First-principles data

| compound | symmetry | functional | mean density of states in a window of roughly ±0.2 eV centred on E$_F$ [states/eV per atom] |
|---|---|---|---|
| CoNiSi$_4$ | P4/mmm, #123 | DFT (PBE) | 0.189 |